Compound	Space group	Method	Calculated bandgap energy [eV]
Na₉FeMo₆O₂₄	R3̄, No. 148	r²SCAN+U	3.03
BaMgNiH₄	P2₁3, No. 198	HSE06	2.45
C₂₈H₁₄Cl₂N₄	P1̄, No. 2	HSE06	0.38
LiF₃	R3̄m, No. 166	HSE06	4.03
NaCuIn₂S₄	I4̄, No. 82	HSE06	1.76
Ag₃Hf₂F₁₄	P1̄, No. 2	HSE06	2.89
Ca2U2O7	P-1	HSE06	2.82
KCa₂AtO₆	R3, No. 146	r²SCAN	1.76